Calculated properties

MoAs (space group I4<sub>1</sub>md, no. 109) by r²SCAN => magnetization M 0.00 μ_B/atom
NbSiSb (space group Pnma) by r²SCAN => atomic volume 18.4 Å^3/atom
Rb6Ba3P4S16 (space group I-4c2) by r²SCAN+rVV10 => formation energy per atom -1.31 eV per atom
LaAuO<sub>2</sub> (space group R-3m, no. 166) by r²SCAN => formation energy per atom -2.38 eV per atom
Ga4SbAs3 (space group P2221) by r²SCAN+rVV10 => atomic volume 23.9 Å^3/atom
K2NiF4-type Ba<sub>2</sub>ZrO<sub>4</sub> by r²SCAN with spin-orbit coupling, ΔSCF scaled to measurement => A-band (¹S_0 → ³P_1) absorption energy E<sub>A</sub> of trivalent bismuth 4.25 eV
BaAuSi (space group P6<sub>3</sub>/mmc, no. 194) by PBE => magnetization M 0.00 μ_B/atom
Cs<sub>3</sub>Bi<sub>2</sub>Cl<sub>9</sub> (space group P-3m1, no. 164) by r²SCAN+rVV10 => stabilisation energy of the self-trapped hole relative to the delocalised hole 0.28 eV, self-trapped hole level depth 1.02 eV